Ta3NbW2Ru2 [#25]
functional: optB88-vdW
N(E) within ~0.2 eV of E_F: 0.460 states/eV per atom

Ba4Mg3Cu [P4/mmm]
functional: DFT-PBEsol
B_0: 20 GPa

CH4N2O [P21212], at 0.5 GPa
functional: HISS
theoretical minimum vertical band gap: 7.979 eV
m_h* (harmonic average over directions): 3.093 mₑ

Y5NiSe4 [I4/m]
functional: DFT-r2SCAN
N(E) within ~0.2 eV of E_F: 0.663 states/eV per atom

C2H2N6O4 [#14]
functional: HSE06+D3(BJ)
theoretical energy gap: 4.99 eV

Zn2Cd2SSeTe2 [#38]
functional: Stillinger-Weber (force field)
atomic volume: 27.2 Å³ per atom

Gd3Pt2AuIn3 [#189]
functional: DFT-r2SCAN
atomic volume: 22.4 Å³ per atom

InGa2AlSb4 [#40]
functional: rSCAN
remark: doubtful: it includes the strain energy of another functional's geometry
enthalpy of formation: -0.24 eV/atom